Simulation summary

Formula & Symmetry & Functional & Result \\
\hline
FeSbO$_{4}$ & P$\bar{4}$2$_{1}$m & DFT-HSE06 & calculated band-gap energy 3.31 eV \\
Sn$_{8}$In$_{3}$Rh$_{9}$K$_{3}$ & R$\bar{3}$m & r2SCAN+rVV10 & ΔE$_{f}$ -0.37 eV/atom \\